Calculated properties

reaction Ni(Cp)* → Ni* + (Cp)* on Ni/Si-terminated NiSi(111) precovered with 10.4 O per nm², in-plane cell area 1.16 nm² by rev-vdW-DF2 (remark: the layer has a lower arrangement that the search missed; the saddle has no imaginary mode on a rigid slab; the surface itself rearranges; counts from the reactant's rearranged layer; the top may be too high, as its layer is in a higher form than the reactant's; the search may have missed a lower arrangement of the layer; may include a further rebuilding of the surface) -> Ni-C separation at the saddle point for the dissociating bond 3.00 Å, Bader charge on the adsorbate in the transition state (net) -0.70 e, ZPE difference between transition state and initial state -0.01 eV